First-principles data

r²SCAN + SOC predicts that BaIr2In9 [#191] (r2SCAN structure) has an average carrier speed at the Fermi level of 6.44 ×10⁵ m/s.

CCSD(T)//ωB97X-D3(BJ) predicts that the reaction SiCl(SH)(g) + e⁻ → SiCl⁻(g) + SH(g) (remark: not checked against measurements) has an E_th (thermochemical, 0 K) of 2.39 eV.

r²SCAN gives a-In-Zn-O (In:Zn = 2:1) containing an O_i defect (at a site where it rests at charge 0 as a peroxide ion, with O bonded to Zn at 2.02 Å, In at 2.31 Å, and O bonded to In at 2.12 Å, Zn at 2.15 Å, Zn at 2.16 Å, Fermi level at the conduction band minimum, against ½O2) (remark: a learned potential made the glass; not checked against measurements, and a related check on crystals missed; a single hole may be bound too weakly; one site in one model; a lower form of another sort isn't counted) an E_form, charge state -1 of 0.58 eV.

PBE0-D3(BJ)//ωB97X-D3(BJ) predicts that the gas-phase dissociation MnI(CO)2 → MnI(CO) + CO (remark: not checked against measurements) has a BDE(0 K) of 0.77 eV.

r²SCAN+rVV10 predicts that rutile TiO2 with 1 Ti replaced by Ge in a supercell of 8 formula units ((101) film clamped to the lattice of RuO2, space group P-1) (remark: not checked against measurements) has a Ge effective coordination number of 6, a max. Ge displacement from ideal site of 0.00 angstrom and a max. O displacement from ideal site of 0.08 angstrom.

HSE06 on r²SCAN geometries predicts that a Zn atom (bonded to 5 O; 3.84 Å from the defect) at an O vacancy (charge +2; the missing O was bonded to 2 In and 1 Zn; nearest metals Zn at 2.1 Å, In at 2.4 Å, In at 2.4 Å, Zn at 3.0 Å and In at 3.3 Å) in amorphous mixed oxide of indium, gallium and zinc in the atomic proportions 5:1:6 (remark: such values missed their lab check; a learned potential made the glass; includes a lasting rearrangement of the glass) has a ⁶⁷Zn NMR quadrupolar coupling parameter C_Q of 14.5 MHz.

r²SCAN on HSE06 geometries gives Va_{B} in boron nitride [#216] (charge 0, spin 3/2, about Td symmetry) a spin population summed over all B atoms of -0.07 electrons and a spin population summed over all N atoms of 3.07 electrons.

HSE06 ΔSCF on r²SCAN+rVV10 geometries gives an O atom (in C2HF3O2; bonded to C, and to Si of the surface) of reacted CF3COOH (inserted into a surface Si-Si bond) on Si(100)-(2×1) with the dangling bond of every dimer atom saturated by one H (coverage 0.85 per nm²) (remark: not checked against measurements; other products may be lower) an O 1s XPS chemical shift referenced to the O atom bonded to C in the free CF3COOH molecule of -2.77 eV.

PBEsol + Boltzmann transport with a constant mean free path gives BaPd5 [#191] (r2SCAN structure) (remark: the same calculation in r2SCAN missed its lab check) a Hall carrier density at 295 K from the absolute value of the average Hall coefficient of 4.16 ×10²² cm⁻³ and a Hall mobility per nm of mean free path at 295 K of 1.36 cm²/(V s).

r²SCAN predicts that B impurity at the Σ9 (221)[1-10] symmetric tilt grain boundary in face-centered cubic Cu (one solute atom per 0.77 nm²) (remark: only its sign was checked against measurements) has a Rice-Wang change in work of separation per solute atom, solute left in its as-cleaved position (negative if embrittling) of 0.70 eV and an areal change in separation energy caused by the solute, with no solute rearrangement to other sites on the fracture surface of 0.15 J/m².

r²SCAN predicts that a Ga atom (neighbours O at 1.81, 1.84 and 1.90 Å; nearest metal Ga at 2.73 Å; 1.64 Å from the defect) with the most spin in its sphere at an O vacancy (charge +1; the missing O was bonded to 2 Ga and 1 Zn; nearest metals Ga at 1.6 Å, Ga at 1.8 Å, Zn at 2.5 Å, Ga at 3.4 Å and Zn at 3.5 Å) in amorphous mixed oxide of indium, gallium and zinc in the atomic proportions 1:3:6 (remark: not checked against measurements; a learned potential made the glass; this method's Ga and In couplings were 30 to 70% too small in two measured radicals; the isotropic part lacks core polarization; this form is never the stable one in HSE06) has an isotropic hyperfine coupling a_iso of gallium-69 of 919 MHz, a ⁶⁹Ga hyperfine tensor eigenvalue closest to zero of 856 MHz, a principal ⁶⁹Ga hyperfine coupling constant of intermediate magnitude of 859 MHz and a largest-magnitude principal value of the ⁶⁹Ga hyperfine tensor of 1042 MHz.

optB88-vdW//rev-vdW-DF2 predicts that CH3NH* → CH3* + NH* over the Si-terminated (011) facet of PtSi (b < a < c) (remark: the same calculation in rev-vdW-DF2 missed its lab check) has a transition-state energy relative to the adsorbed reactant of 2.68 eV.